tetragonal IrLaAs (I4₁md) | r²SCAN | volume-normalised absorption cross-section of a small spherical particle in water over 400–700 nm: 16 μm²/μm³ | volume-normalised absorption cross-section of a small spherical particle in water over 700–1350 nm: 5.4 μm²/μm³